When a 2D sheet of GeI₂La₂ [#164] (2 layers thick) is calculated with r2SCAN+D3(BJ), the ionization potential is 5.06 eV.

When a (010)-oriented surface of Cd₄Te₅Zn [#8] (4.5 Å thin film) is calculated with DFT-r2SCAN, the ionization potential is 5.62 eV.

We ran WC on a (11-20)-oriented surface of As₂HgK₂Na₂ [#166] (13.3 Å thin film) and found that its ionization potential is 3.16 eV.

When a sheet of ZrSn2Se6 [P-31m] (2 layers) is calculated with DFT-r2SCAN, the ionization potential is 6.40 eV.